Simulation summary

r2SCAN meta-GGA run on tetragonal LaPd2Ge2 (No. 139) finished: density of states within about 0.2 eV of the Fermi level = 0.513 states/eV per atom
PBE+U run on triclinic Li3NiB3O7 (No. 2) finished: formation energy = -2.52 eV/atom